DFT results

formula & system & functional & remark & result \\
\hline
Si(111) with one H on each top Si atom & etch step Cl2(g) → Cl (on a further Si) + Cl (on its neighbour Si), with the surface's Si-Si and Si-Si parted, and Si-H formed (the first reaction of Cl2 near the Si-Si back bond of (*Si)3SiH), 1.15 nm² supercell & transition-state theory on HSE06-D3(BJ)//r2SCAN+rVV10 & r2SCAN+rVV10 missed its lab check on barriers; another bond may react more easily; its electronic state is in doubt & log10 r (r in s⁻¹ per free site) from the gas phase at 1 Torr, 25 °C -8.6; log10 r (r in s⁻¹ per free site) from the gas phase at 1 Torr, 250 °C -3.9; log10 r (r in s⁻¹ per free site) from the gas phase at 1 Torr, 600 °C -1.2; log10(k/s⁻¹) from the adsorbed state at 25 °C -2.1; log10(k/s⁻¹) from the adsorbed state at 250 °C 4.0 \\
SiO$_{2}$(101) (α-cristobalite, 4.9 single silanols/nm²) & reaction O-WF5* + iPrOH → O-WF4(OiPr)* + HF (co-reactant's ligand exchange; following O-H* + WF6 → O-WF5* + HF; the grafted W is bonded to one O of the surface), cell area 1.63 nm² & transition-state theory on HSE06-D3(BJ)//r2SCAN+rVV10 & r2SCAN+rVV10 missed its lab check on barriers & log10 of the barrier-crossing rate in s⁻¹ per vacant site from the gas phase at 100 °C and 1 Torr -2.2; log10 of the barrier-crossing rate in s⁻¹ per vacant site from the gas phase at 200 °C and 1 Torr -1.7; log10 of the barrier-crossing rate in s⁻¹ per vacant site from the gas phase at 300 °C and 1 Torr -1.3; log10 of the barrier-crossing rate in s⁻¹ per vacant site from the gas phase at 400 °C and 1 Torr -1.1; log10(k/s⁻¹) from the adsorbed state at 100 °C -2.1; log10(k/s⁻¹) from the adsorbed state at 200 °C 0.9 \\
Ge(111), with one H on each top Ge atom & etch step (*Ge)GeHF2 + HCl(g) → *GeH + GeHClF2(g) (HCl breaking the last Ge-Ge back bond), 1.25 nm² cell & transition-state theory on HSE06-D3(BJ)//r2SCAN+rVV10 with a ωB97M-V cluster correction & r2SCAN+rVV10 missed its lab check on barriers & log₁₀ of the barrier-crossing rate (s⁻¹ per free site) from the gas phase at 25 °C and 1 Torr -23.7; log₁₀ of the barrier-crossing rate (s⁻¹ per free site) from the gas phase at 250 °C and 1 Torr -12.2; log₁₀ of the barrier-crossing rate (s⁻¹ per free site) from the gas phase at 600 °C and 1 Torr -6.0; log10(k/s⁻¹) for barrier crossing from the adsorbed state at 25 °C -18.5; log10(k/s⁻¹) for barrier crossing from the adsorbed state at 250 °C -5.4; log10(k/s⁻¹) for barrier crossing from the adsorbed state at 600 °C 1.6 \\